Simulation summary

compound  case  theory  remark  ⁹³Nb Fermi contact hyperfine coupling a_iso [MHz]  dipolar ⁹³Nb hyperfine coupling T (A∥ = A_iso + 2T) [MHz]
monoclinic HfO2  Sc_Hf–Nb_Hf, charge +1, spin 1/2, about C1 symmetry, nucleus: Nb with 7 O at 1.88 to 2.28 Å, part of the defect, 4.27 Å from the atom with the most spin  DD-PBE0 on HSE06 geometries  transition-metal guests' couplings missed their lab check  0.20  -0.13